DFT results

Task: estimate the r²SCAN result for tetragonal Mn₃Ni₄Al (I4/mmm, #139).
Answer: interband ε_2 at 0.5 eV 32, interband ε_2 at 0.75 eV 18, interband ε_2 at 1 eV 11, interband ε_2 at 1.25 eV 9.5, interband ε_2 at 1.5 eV 12 and interband ε_2 at 2 eV 13